Calculated properties

An S atom (in SH; bonded to H, and to La of the surface; accepting 5 H bonds from O) of reacted H2S (split into SH (on La) and H (on O)) on hydroxylated hexagonal La₂O₃(0001) (10.0 OH/nm²) (coverage 0.83 per nm²) was studied in r2SCAN on r2SCAN+rVV10 geometries (remark: one of several forms of this termination; the surface is metastable, as it has a lower form; other products may be lower; a little less sure, as it converged slowly), where its Bader charge of S (with the core hole, counting its charge) equals -0.32 e and its adsorbate's gain of Bader electrons with the core hole (which overstates the charge transfer) equals 0.23.

Within DFT (r2SCAN), an extra S atom in amorphous TiSi (in one cell, at the most stable site, with nearby atoms Ti 2.28, Ti 2.30, Ti 2.38, Ti 2.50, Ti 2.54, Ti 2.69, Ti 2.72 Å away) (remark: a most stable site has a host atom moved to another place, and a lower one may have been missed; a learned potential made the glass) is found to have a Bader charge of S of -1.56 e, a rough partial volume of S of 19.8 Å³ and a largest displacement of a host atom (one of Si) of 2.91 Å.